Calculated properties

monoclinic AgSO$_4$ (silver(II) sulphate) (C2/c)
functional: HSE06 hybrid DFT
calculated bandgap: 2.12 eV

delafossite PrCuO$_2$
functional: HSE06 hybrid DFT
remark: 4f levels left out
calculated bandgap: 3.72 eV

orthorhombic ZrTaN$_3$ (Pnma)
functional: HSE06 hybrid DFT
calculated bandgap: 0.47 eV

monoclinic Al$_3$Si$_{33}$BC$_{36}$ (Cm)
functional: HSE06 hybrid DFT
calculated bandgap: 2.93 eV

monoclinic LaNiGa (P2$_1$/c)
functional: r2SCAN meta-GGA
calculated bandgap: 0.00 eV

Y17Zr2N21 (C2/m)
functional: r2SCAN meta-GGA
calculated bandgap: 0.00 eV

monoclinic CsAlSe$_2$ (C2/c)
functional: r2SCAN meta-GGA
calculated bandgap: 3.41 eV

monoclinic GeSi$_2$O$_6$ (C2/c)
functional: HSE06 hybrid DFT
calculated bandgap: 6.85 eV

tetragonal B$_2$AsP (P-4m2)
functional: HSE06 hybrid DFT
calculated bandgap: 1.61 eV

SrLu2Hf4S12 (P-31m)
functional: r2SCAN+rVV10
calculated bandgap: 2.00 eV

Rb2ZnSnTe4 (I-42m)
functional: r2SCAN+rVV10
calculated bandgap: 0.99 eV

tetragonal AlSF (P4$_2$/mmc)
functional: DD-r2SCANH
calculated bandgap: 5.17 eV